Computed values

LiYbO₂, (001)-cut slab, thickness: approx. 7 Å / PBEsol (remark: 4f levels left out) / electron affinity χ: 1.41 eV
β-Ti3Au in Pm-3n, Co substituting for Au, 12.5% Co / HSE06 / near-Fermi-level density of states (DOS, window half-width ≈ 0.4 eV): 0.733 states/eV per atom
Ag₂In₂GeO₆ in #12 / PBEsol / V/N: 14.6 Å3/atom
Mn₃FeNi₂ in #123 / HSE06 / near-Fermi-level density of states (DOS, window half-width ≈ 0.2 eV): 0.186 states/eV per atom / spin polarization near the Fermi level: 100 % / largest atomic spin magnetic moment: 3.937 μ_B
ZnCN₂ in #122, (110) surface plane, thickness t = 12.4 Å / HSE06 / theoretical direct gap Eg,dir: 4.826 eV
Fe₄PtNi, (110)-cut slab, about 8 Å thick, orientation given in the ordered crystal's axes, with copper in place of the outermost iron / r2SCAN / net magnetic moment μ: 1.16 μB/atom
ZrTi₃C₂ in #164, P_C (next to 6 Ti), 1 out of 12 / PBEsol / near-Fermi-level density of states (DOS, window half-width ≈ 0.4 eV): 0.814 states/eV per atom
VMn₂Al₅ in #139, (100) surface plane, thickness t = 3.8 Å / SevenNet-0 (machine-learned potential) / surface energy per unit area: 1.65 J/m^2
CaMgIn in #189 / r2SCAN / V/N: 27.4 Å3/atom
Hf₄Ta₄TeSe₃ in #107 / HSE06+D3(BJ) / V/N: 19.3 Å3/atom
Ir5Rh4Co in P4/mmm / PBEsol / near-Fermi-level density of states (DOS, window half-width ≈ 0.4 eV): 1.188 states/eV per atom / spin polarization near the Fermi level: -2.54 % / largest atomic spin magnetic moment: 1.199 μ_B
Li2SiGe3As6 in P1 / LDA (remark: doubtful: it includes the strain energy of another functional's geometry) / enthalpy of formation: -0.13 eV per atom
Ti₂SbTe₂ in #166 / r²SCAN+D3(BJ) / lattice parameter a: 3.841 angstrom / length of lattice vector c: 29.29 angstrom / density: 6.294 g cm⁻³ / mean nearest-neighbour distance: 2.762 angstrom / avg. interlayer spacing: 9.762 angstrom
SrMgZn2F8 in Cmmm, Al substituting for Zn, 1 in 8 / r2SCAN / lattice parameter a: 6.602 angstrom / unit-cell edge length b: 6.928 angstrom / length of lattice vector c: 6.849 angstrom / average distance from the dopant site to its 6 nearest neighbors: 1.802 angstrom / relative change in volume per atom: 0.152 %
Pt8Ni in I4/mmm, (100) surface, 4.1 Å film / GAM (remark: doubtful: it includes the strain energy of another functional's geometry) / surface energy per unit area: 1.84 J/m^2
MoCu₅ in #123, (110) surface plane, thickness t = 9.0 Å / r²SCAN+D3(BJ) / surface energy per unit area: 2.58 J/m^2
Sn₂Ge₂S₃Se₅ in #156, neutral Sn_Ge (next to 6 Se), 36-atom supercell / r²SCAN+D3(BJ) / theoretical HOMO-LUMO gap: 0.126 eV
Ti2VSi3 in Amm2, (010) surface, 3.7 Å film / HSE06 / work function φ: 4.65 eV
GaB₂P₃ in #8, neutral V_P (site 1 of 6), 24-atom supercell / r2SCAN / net μ_spin per cell: 1 μ_B / largest atomic spin magnetic moment: 0.319 μ_B
RuRh₂Co in #166, (11-20) surface plane, thickness t = 6.6 Å / PBEsol / work function φ: 4.54 eV
IrRh2NiAl4 in R-3m / r2SCAN / lattice parameter a: 4.189 angstrom / length of lattice vector c: 20.52 angstrom / density: 9.021 g cm⁻³ / mean nearest-neighbour distance: 2.532 angstrom / minimum distance between any two atoms: 2.522 angstrom
ScAgZn₂ in #225, neutral Sc_Ag, 32-atom supercell / PBEsol / near-Fermi-level density of states (DOS, window half-width ≈ 0.4 eV): 0.432 states/eV per atom
Au₁₆Al₇Ge in #69, near configuration / HSE06 / near-Fermi-level density of states (DOS, window half-width ≈ 0.4 eV): 0.213 states/eV per atom
RuI₃ in #148, free-standing 2D crystal, 1L / LDA (remark: doubtful: it includes the strain energy of another functional's geometry) / enthalpy of formation: -0.40 eV per atom
Pd₈Si₂S in #12 / PBEsol / enthalpy of formation: -0.52 eV per atom
Ti4BN2 in Cmcm, neutral B vacancy, 42-atom cell / r2SCAN / near-Fermi-level density of states (DOS, window half-width ≈ 0.4 eV): 0.461 states/eV per atom
Cd₄ZnS₄Se in #44, (010) surface plane, thickness t = 8.1 Å / PBEsol / theoretical electronic band gap: 1.55 eV
ScCu₉In₂ in #12, neutral Cu_In, 36-atom supercell / BEEF-vdW / near-Fermi-level density of states (DOS, window half-width ≈ 0.4 eV): 0.474 states/eV per atom
BaScCuTe3 in Cmcm, Pb substituting for Ba, 1 in 6 / HISS / theoretical widest band gap in the vicinity of the Fermi level: 1.252 eV / theoretical HOMO-LUMO gap: 1.252 eV
Sr₂PdNiAs₄ in #6, Cu_Pd, 1 out of 4 / r2SCAN / near-Fermi-level density of states (DOS, window half-width ≈ 0.4 eV): 0.386 states/eV per atom
Cs₂K₂CdP₂ in #166, (11-20) surface plane, thickness t = 8.6 Å / HSE06 / surface energy per unit area: 0.25 J/m^2
FrNa₂SbS₄ in #121 / HISS / theoretical electronic band gap: 4.00 eV